| Compound | Case | Functional | Remark | (1+/1−) transition level below the conduction band [eV] |
|---|---|---|---|---|
| single N-for-O substitution in amorphous-phase InGaZnO4 | O site originally coordinated by three In (2.06, 2.21, 2.24 Å) and one Zn (2.16 Å) | HSE06 (relaxed in HSE06) | a learned potential made the glass; not checked against measurements, and a related check on crystals missed; the RPA puts such levels lower in energy; one site in one model; includes a lasting rearrangement of the glass | 1.36 |